Simulation summary

When the Al–Ni complex (Al_{Si}–Ni_{i}) in Si (charge 0, spin 1/2, about Cs symmetry, nucleus: Si with 4 Si at 2.34 to 2.45 Å and 1 Ni at 2.38 Å, 2.38 Å from the atom with the most spin, mean of 2 alike) is calculated with HSE06, the N↑ − N↓ in the atom's Voronoi cell is -0.005 electrons, the s-orbital spin population in the atom's PAW sphere is -0.002 electrons, the p-orbital spin population in the atom's PAW sphere is -0.006 electrons and the integrated d spin density inside the atomic PAW sphere is 0.003 electrons.
When interstitial Fe in monoclinic HfO2 [P21/c] (charge +1, spin 3/2, about Ci symmetry, nucleus: Hf with 7 O at 2.04 to 2.24 Å, 3.8 Å from the atom with the most spin, mean of 2 alike) is calculated with DD-PBE0 on HSE06 geometries, the N↑ − N↓ in the atom's Voronoi cell is 0.004 electrons.
When a W substitutional on Si in 4H-SiC (4H polytype, charge +1, spin 1/2, on the quasi-cubic site of Si, about Cs symmetry, nucleus: Si with 4 C at 1.88 to 1.91 Å, 3.17 Å from the atom with the most spin, mean of 2 alike) is calculated with DD-PBE0 on HSE06 geometries, the N↑ − N↓ in the atom's Voronoi cell is 0.008 electrons.